DFT results

crystal & space group & theory & result & lab value \\
\hline
Sc-Hf-Zr-Ir compound Sc3Hf2ZrIr6 & C2/m & r2SCAN & density 14.08 g/cm³; mean distance to the nearest neighbour 2.806 Å; lattice constant a 8.836 Å; lattice constant b 6.989 Å; lattice constant c 6.990 Å; β of the conventional cell 108.4 ° & - \\
In4Te3 & R-3m & PBEsol & density 6.770 g/cm³; mean distance to the nearest neighbour 3.049 Å; lattice constant a 4.299 Å; lattice constant c 38.72 Å; mean distance from the In site to its first shell of neighbours 3.083 Å & - \\
Ge7C3 & Imm2 & r2SCAN & density 5.716 g/cm³; mean distance to the nearest neighbour 2.119 Å; lattice constant a 3.518 Å; lattice constant b 3.548 Å; lattice constant c 25.34 Å; mean distance from the C site to its 4 nearest neighbours 2.068 Å & - \\
H2As2ZrO6 & P-3m1 & HSE06+D3 & density 3.668 g/cm³; mean distance to the nearest neighbour 1.643 Å; lattice constant a 5.672 Å; lattice constant c 5.510 Å; mean distance from the As site to its 4 nearest neighbours 1.628 Å & - \\
spinel cadmium gallium oxide & Fd-3m & r2SCAN & density 6.566 g/cm³; mean distance to the nearest neighbour 2.028 Å; lattice constant a 8.614 Å; mean distance from the Cd site to its 4 nearest neighbours 2.134 Å & density = 6.62 g/cm³ (spinel, X-ray density), a = 8.605 Å (spinel) \\
Sr-Ca-Pt-Cu compound Sr3CaPt6Cu2 & R3m & r2SCAN & density 11.60 g/cm³; mean distance to the nearest neighbour 2.807 Å; lattice constant a 5.568 Å; lattice constant c 25.60 Å; mean distance from Ca to its 16 nearest neighbours 3.221 Å; mean distance from Sr to its 16 nearest neighbours 3.239 Å & - \\
HgCdZnMgSe4 & I-4 & r2SCAN & density 5.582 g/cm³; mean distance to the nearest neighbour 2.529 Å; lattice constant a 5.982 Å; lattice constant c 11.95 Å; mean distance from Mg to its 4 nearest neighbours 2.583 Å; mean distance from Zn to its 4 nearest neighbours 2.466 Å & - \\
PbGe2S6 & Fdd2 & PBEsol & density 3.712 g/cm³; mean distance to the nearest neighbour 2.264 Å; lattice constant a 11.26 Å; lattice constant b 24.71 Å; lattice constant c 7.011 Å & - \\
Nb-Ti-Au compound Nb2TiAu2 & I4/mmm & r2SCAN & density 11.97 g/cm³; mean distance to the nearest neighbour 2.823 Å; lattice constant a 3.378 Å; lattice constant c 15.26 Å; mean distance from the Ti site to its 14 nearest neighbours 3.013 Å & - \\
strontium calcium arsenide Sr3Ca5As4 & C2 & r2SCAN & density 3.587 g/cm³; mean distance to the nearest neighbour 3.035 Å; lattice constant a 6.606 Å; lattice constant b 16.19 Å; lattice constant c 6.606 Å; β of the conventional cell 90.30 ° & - \\
AlGa3AsP3 & Pmm2 & HSE06 & density 3.988 g/cm³; mean distance to the nearest neighbour 2.377 Å; lattice constant a 3.905 Å; lattice constant b 7.813 Å; lattice constant c 5.514 Å; mean distance from P to its 4 nearest neighbours 2.375 Å & - \\
AuK5O2S & P4/mmm & HSE06 & density 3.031 g/cm³; mean distance to the nearest neighbour 2.505 Å; lattice constant a 5.245 Å; lattice constant c 9.091 Å; mean distance from the S site to its 12 nearest neighbours 3.522 Å & - \\
lanthanum copper antimonide LaCuSb & I4_1md & r2SCAN & density 7.217 g/cm³; mean distance to the nearest neighbour 2.819 Å; lattice constant a 4.412 Å; lattice constant c 15.33 Å; mean distance from the Cu site to its 3 nearest neighbours 2.551 Å & - \\
tantalum nickel copper silicide TaNiCuSi2 & I-4m2 & r2SCAN & density 9.228 g/cm³; mean distance to the nearest neighbour 2.372 Å; lattice constant a 3.551 Å; lattice constant c 10.25 Å; mean distance from the Ta site to its 16 nearest neighbours 2.937 Å & - \\
TiTaSi2C4 & P3m1 & r2SCAN & density 5.748 g/cm³; mean distance to the nearest neighbour 1.940 Å; lattice constant a 3.215 Å; lattice constant c 10.75 Å; mean distance from the Ti site to its 4 nearest neighbours 2.025 Å & - \\
AgCuGeS2Te & P1 & r2SCAN & density 5.260 g/cm³; mean distance to the nearest neighbour 2.355 Å; mean distance from Ag to its 4 nearest neighbours 2.624 Å; mean distance from Cu to its 4 nearest neighbours 2.383 Å & - \\
Hg2Cd2Mg2Te5S & C2 & PBEsol & density 5.809 g/cm³; mean distance to the nearest neighbour 2.676 Å; lattice constant a 6.387 Å; lattice constant b 18.84 Å; lattice constant c 6.387 Å; β of the conventional cell 90.20 ° & - \\
barium molybdenum bismuth oxide BaMoBiO6 & P312 & r2SCAN & density 5.972 g/cm³; mean distance to the nearest neighbour 2.053 Å; lattice constant a 5.580 Å; lattice constant c 5.550 Å; mean distance from the Bi site to its 6 nearest neighbours 2.186 Å & - \\
YIn & R-3m & PBEsol & density 6.647 g/cm³; mean distance to the nearest neighbour 3.208 Å; mean distance from In to its 8 nearest neighbours 3.209 Å & - \\
Sc-Ga-Al compound Sc2GaAl3 & R-3m & r2SCAN & density 3.763 g/cm³; mean distance to the nearest neighbour 2.806 Å; lattice constant a 5.323 Å; lattice constant c 12.98 Å; mean distance from the Ga site to its 6 nearest neighbours 2.653 Å & - \\
RhCu4Al5 & P4/mmm & r2SCAN & density 6.274 g/cm³; mean distance to the nearest neighbour 2.554 Å; lattice constant a 2.959 Å; lattice constant c 14.88 Å; mean distance from the Cu site to its 8 nearest neighbours 2.569 Å & - \\
magnesium cadmium oxide Mg2CdO3 & Immm & r2SCAN & density 5.407 g/cm³; mean distance to the nearest neighbour 2.114 Å; lattice constant a 3.082 Å; lattice constant b 4.441 Å; lattice constant c 9.380 Å; mean distance from the Mg site to its 6 nearest neighbours 2.166 Å & - \\
Zr-Mg compound Zr2Mg & I4/mmm & r2SCAN & density 4.919 g/cm³; mean distance to the nearest neighbour 3.077 Å; lattice constant a 3.077 Å; lattice constant c 14.74 Å; mean distance from the Mg site to its 12 nearest neighbours 3.267 Å & - \\
PbNbP2O8 & C2/m & r2SCAN & density 4.893 g/cm³; mean distance to the nearest neighbour 1.659 Å; lattice constant a 8.288 Å; lattice constant b 5.272 Å; lattice constant c 7.628 Å; β of the conventional cell 93.70 ° & - \\
GaAl3Te2SeS & Cm & r2SCAN+D3(BJ) & density 3.891 g/cm³; mean distance to the nearest neighbour 2.454 Å; lattice constant a 17.27 Å; lattice constant b 3.876 Å; lattice constant c 6.681 Å; β of the conventional cell 99.41 ° & - \\
magnesium cadmium oxide MgCd3O4 & Cmmm & r2SCAN & density 7.183 g/cm³; mean distance to the nearest neighbour 2.250 Å; lattice constant a 6.542 Å; lattice constant b 9.245 Å; lattice constant c 3.253 Å; mean distance from the Cd site to its 6 nearest neighbours 2.345 Å & - \\
La10MgCd & I4/mmm & PBEsol & density 6.553 g/cm³; mean distance to the nearest neighbour 3.477 Å; lattice constant a 5.226 Å; lattice constant c 28.32 Å; mean distance from the La site to its first shell of neighbours 3.622 Å & - \\
strontium copper silicide SrCu2Si & P6_3/mmc & r2SCAN & density 5.161 g/cm³; mean distance to the nearest neighbour 2.566 Å; lattice constant a 4.128 Å; lattice constant c 10.59 Å; mean distance from the Sr site to its 14 nearest neighbours 3.369 Å & - \\
Ca2AsP3N8 & P1 & r2SCAN & density 3.512 g/cm³; mean distance to the nearest neighbour 1.745 Å; lattice constant a 5.463 Å; lattice constant b 5.487 Å; lattice constant c 6.751 Å; mean distance from P to its 4 nearest neighbours 1.643 Å & - \\
PbSe & R-3m & r2SCAN+rVV10 & density 7.487 g/cm³; mean distance to the nearest neighbour 2.803 Å; lattice constant a 4.133 Å; lattice constant c 25.74 Å; mean distance from the Pb site to its 3 nearest neighbours 2.803 Å & PbSe (cubic, Fm-3m): density = 8.15 g/cm³ \\
CrWSi2C4 & P3m1 & r2SCAN & density 6.266 g/cm³; mean distance to the nearest neighbour 1.926 Å; lattice constant a 3.111 Å; lattice constant c 10.75 Å; mean distance from the Cr site to its 4 nearest neighbours 1.961 Å & - \\
Al-Ni compound Al5Ni & P4/mmm & r2SCAN & density 3.697 g/cm³; mean distance to the nearest neighbour 2.639 Å; lattice constant a 2.793 Å; lattice constant c 11.14 Å; mean distance from the Al site to its first shell of neighbours 2.782 Å & - \\